Ni2IrPd (R-3m) by DFT (r2SCAN) -> total magnetic moment per atom 0.00 μB/atom
monoclinic Ba$_{4}$PdSBr$_{2}$ (P2/m) by r²SCAN+rVV10 -> total magnetic moment per atom 0.20 μB/atom
triclinic Li$_{3}$FeHP$_{2}$O$_{8}$ (P-1) by r²SCAN+U -> total magnetic moment per atom 0.00 μB/atom
monoclinic CaNiSiO$_{4}$·H$_{2}$O (Cc) by r²SCAN+U -> total magnetic moment per atom 0.20 μB/atom
monoclinic FePt$_{3}$Zn (C2/c) by DFT (r2SCAN) -> total magnetic moment per atom 0.79 μB/atom
orthorhombic MnFe$_{2}$Ir$_{5}$ (Pbam) by DFT (r2SCAN) -> total magnetic moment per atom 0.00 μB/atom
monoclinic Ni$_{3}$RhCu$_{2}$ (C2/c) by DFT (r2SCAN) -> total magnetic moment per atom 0.39 μB/atom
tetragonal LiPuF$_{4}$ (I4$_{1}$/a) by DFT (r2SCAN) -> total magnetic moment per atom 0.00 μB/atom
rhombohedral Na$_{3}$GdCl$_{6}$ (R3) by r²SCAN+rVV10 -> total magnetic moment per atom 0.70 μB/atom
trigonal CdInPuBr$_{6}$ (P-31c) by r²SCAN+rVV10 -> total magnetic moment per atom 0.56 μB/atom
monoclinic MnGa$_{2}$Br$_{8}$ (C2/m) by r²SCAN+U+rVV10 -> total magnetic moment per atom 0.00 μB/atom
Sc3Ni2Al (Fd-3m) by DFT (r2SCAN) -> total magnetic moment per atom 0.00 μB/atom
tetragonal Fe$_{5}$Si$_{3}$ (I4/mcm) by DFT (r2SCAN) -> total magnetic moment per atom 0.00 μB/atom [observed: Fe5Si3 (D8_8 (Mn5Si3 type), P63/mcm): saturation moment per atom = 0.606 μB (0 K)]
monoclinic Rb$_{2}$Li$_{2}$SrF$_{7}$ (C2/m) by DFT (r2SCAN) -> total magnetic moment per atom 0.08 μB/atom
tetragonal Ba$_{2}$RhPt$_{4}$Sb$_{3}$ (P-4m2) by DFT (r2SCAN) -> total magnetic moment per atom 0.13 μB/atom
hexagonal CePdSb (P6$_{3}$/mmc) by DFT (r2SCAN) -> total magnetic moment per atom 0.00 μB/atom [observed: CePdSb (phase not stated): saturation moment per atom = 0.4 μB]
tetragonal Ti$_{4}$FeRu$_{5}$ (P4/mmm) by DFT (r2SCAN) -> total magnetic moment per atom 0.00 μB/atom
monoclinic Rb$_{2}$KEuF$_{6}$ (P2$_{1}$/c) by DFT (r2SCAN) -> total magnetic moment per atom 0.60 μB/atom
CoPtAl2 (Fm-3m) by DFT (r2SCAN) -> total magnetic moment per atom 0.00 μB/atom
KCuRhBr6 (C2) by r²SCAN+U+rVV10 -> total magnetic moment per atom 0.11 μB/atom
monoclinic CaLa$_{8}$Rh$_{4}$ (C2/m) by DFT (r2SCAN) -> total magnetic moment per atom 0.00 μB/atom
trigonal AlCrUO$_{6}$ (P-31c) by r²SCAN+U -> total magnetic moment per atom 0.33 μB/atom
Bi2CeRb3Se6 (C2/m) by r²SCAN+rVV10 -> total magnetic moment per atom 0.08 μB/atom
orthorhombic BiSc$_{2}$RuO$_{8}$ (Cmmm) by DFT (r2SCAN) -> total magnetic moment per atom 0.00 μB/atom
tetragonal YTi$_{2}$Si$_{2}$ (I4/mmm) by DFT (r2SCAN) -> total magnetic moment per atom 0.00 μB/atom
Mn4GeSiC2 (P-6m2) by DFT (r2SCAN) -> total magnetic moment per atom 0.00 μB/atom
triclinic Li$_{4}$Cr$_{2}$Sn$_{3}$V$_{3}$O$_{16}$ (P1) by r²SCAN+U -> total magnetic moment per atom 0.04 μB/atom
SrCoP (P4/nmm) by r²SCAN+rVV10 -> total magnetic moment per atom 0.18 μB/atom
La5Mg4In4 (I4/m) by DFT (r2SCAN) -> total magnetic moment per atom 0.20 μB/atom
tetragonal MoFe$_{2}$Pt (I-4m2) by DFT (r2SCAN) -> total magnetic moment per atom 0.97 μB/atom
La4SiSbN (Cmcm) by r²SCAN+rVV10 -> total magnetic moment per atom 0.18 μB/atom
NiIrCl6 (P-31c) by r²SCAN+U+rVV10 -> total magnetic moment per atom 0.12 μB/atom